{"compound": "Cr2Br3Cl3", "system": "sheet", "method": "revPBE", "remark": "doubtful: it includes the strain energy of another functional's geometry", "energy of mixing from CrBr3 and CrCl3 as such sheets [meV/atom]": 3.518}